First-principles data

According to r2SCAN, ScIr3B2 (P6/mmm) has a computed band gap E_g of 0.0 eV. According to HSE06, Mg2Ga2Se4S (P-3m1) has a computed band gap E_g of 1.6 eV.